Simulation summary

revPBE gives CoMnNi6 in No. 123 a density of states within about 0.2 eV of the Fermi level of 1.116 states/eV per atom, a spin polarisation near the Fermi level of -67.08 % and a largest spin moment on one atom of 3.310 μB.
DFT-PBEsol gives CsH2Tl in No. 166 a density of states within about 0.2 eV of the Fermi level of 0.184 states/eV per atom and a mean Fermi velocity of 6.238 10⁵ m/s.
DFT (LDA) predicts that C2NbTa in No. 187 (optimized at 5 GPa from an initial P3m1 cell) has a density of states within about 0.2 eV of the Fermi level of 0.434 states/eV per atom, a mean Fermi velocity of 6.060 10⁵ m/s and an enthalpy relative to the P-6m2 structure of 2.43 meV/atom.
DFT-r2SCAN predicts that N5Nb3Ti2 in No. 12 has a density of states within about 0.2 eV of the Fermi level of 0.408 states/eV per atom.
DFT (LDA) predicts that WN in P63/mmc (-4.5% biaxial strain in the (0001) plane) has a density of states within about 0.2 eV of the Fermi level of 0.371 states/eV per atom.
SCAN predicts that Cl6PRbSn2 in No. 123 (+2.4% isotropic strain within the (100) plane) has a density of states within about 0.2 eV of the Fermi level of 1.438 states/eV per atom.
DFT-PBE predicts that Bi4Nb3Ta in No. 25 has a density of states within about 0.2 eV of the Fermi level of 0.308 states/eV per atom.
DFT-PBE predicts that TaMoRhCo in Pmmm (at 7.5 GPa) has a density of states within about 0.2 eV of the Fermi level of 0.859 states/eV per atom and a mean Fermi velocity of 4.842 10⁵ m/s.
DFT-PBE gives GaInTe2 in No. 12 (remark: doubtful: it relaxed to a cell whose proportions differ from the given one's by over 8%) a density of states within about 0.2 eV of the Fermi level of 0.458 states/eV per atom and a mean Fermi velocity of 8.215 10⁵ m/s.
DFT-PBE predicts that Ru2RhAl3 in P-3m1 has a density of states within about 0.2 eV of the Fermi level of 0.526 states/eV per atom, a Drude plasma energy (mean over directions) of 5.601 eV, a Drude plasma energy (in the basal plane) of 5.701 eV, a Drude plasma energy (along c) of 5.394 eV, a resistivity times mean free path, ρλ (mean over directions) of 10.32 10⁻¹⁶ Ω m² and a resistivity times mean free path, ρλ (in the basal plane) of 10.47 10⁻¹⁶ Ω m².
DFT-PBE predicts that AsHgPt in No. 129 (P = 1.5 GPa) (remark: doubtful) has a density of states within about 0.2 eV of the Fermi level of 0.461 states/eV per atom.
DFT (LDA) predicts that GaIn2Sb3 in No. 156 ((0001) biaxial strain, ε∥ = +3%, ε⊥ = 0) (remark: doubtful) has a density of states within about 0.2 eV of the Fermi level of 0.044 states/eV per atom.